Simulation summary

Formula; Symmetry; Case; Functional; Formation energy from the elements [eV atom⁻¹]
Zn₀.₂₅Mg₀.₇₅Te; P6₃mc; substitutionally disordered alloy; r2SCAN+rVV10; -0.9
ScSi0.733Ga0.267; Cmcm; random alloy; r2SCAN; -0.8
Hg₀.₂₆₇Ge₀.₇₃₃Te; R3m; substitutionally disordered alloy; r2SCAN+rVV10; 0.0
Mg₀.₁₂₅Ni₀.₈₇₅O; Fm-3m; substitutionally disordered alloy; r2SCAN+U; -1.5
Ba₂Ir₀.₂₆₇Sn₀.₇₃₃O₄; I4/mmm; substitutionally disordered alloy; r2SCAN; -2.5
AgAs₀.₅In₀.₅Se₂; R-3m; substitutionally disordered alloy; r2SCAN; -0.3
Ru0.25Ag0.75; P63/mmc; random alloy; r2SCAN; 0.4
Y3GaC; Pm-3m; -; r2SCAN; -0.6
trigonal BSe (boron monoselenide); P-3m1; -; r2SCAN+rVV10; -0.2
Mn3Ni0.5Cu0.5N; Pm-3m; random alloy; r2SCAN; -0.3
Cu₂MgSiSeS₃; Pmn2₁; substitutionally disordered alloy; r2SCAN; -0.8
Li2IBr·2H2O; Pmm2; -; r2SCAN+rVV10; -1.3
Ga0.5Sc0.5TaO4; P2/c; random alloy; r2SCAN; -3.1
Mg₀.₁₁₄Hg₀.₈₈₆Te; F-43m; substitutionally disordered alloy; r2SCAN+rVV10; -0.3
Ta₀.₀₃₃Si₀.₉₆₇C; F-43m; substitutionally disordered alloy; r2SCAN; -0.2
orthorhombic Ta₄SiC₂; Cmcm; -; r2SCAN; -0.6
tetragonal Ce₂Pd₂Pb; P4/mbm; -; r2SCAN; -0.8
LaPt₀.₅Cu₀.₅Ge₂; Cmcm; substitutionally disordered alloy; r2SCAN; -0.8
Cu₀.₃₇₅Zn₀.₆₂₅O; P6₃mc; substitutionally disordered alloy; r2SCAN; -1.2
Ga₀.₈₉₂Al₀.₁₀₈P; F-43m; substitutionally disordered alloy; r2SCAN; -0.5
Ca2TiNbO6; P21/m; -; r2SCAN; -3.3
monoclinic Sn₂TeSe₆; C2/m; -; r2SCAN+rVV10; -0.3
Cr2GaN; P63/mmc; -; r2SCAN; -0.5
tetragonal Ba₂RuIrGe₂; P-4m2; -; r2SCAN+rVV10; -0.6
trigonal NiTi₃S₆; P-31c; -; r2SCAN; -1.4
cubic ordered CdTe₀.₈₇₅Se₀.₁₂₅; F-43m; -; r2SCAN+rVV10; -0.5
orthorhombic PrTe₂Se; Cmcm; -; r2SCAN+rVV10; -1.4
monoclinic NiCrSe₄; P2/m; -; r2SCAN+rVV10; -0.5
Tb₀.₂₅Lu₀.₇₅VO₄; I4₁/amd; substitutionally disordered alloy; r2SCAN; -3.3
monoclinic Ba₆PtAs₂; C2/m; -; r2SCAN+rVV10; -0.9
monoclinic Sr₂CaI₆; C2/m; -; r2SCAN+rVV10; -1.9
Cr2Se2IBr; Pmm2; -; r2SCAN+rVV10; -0.8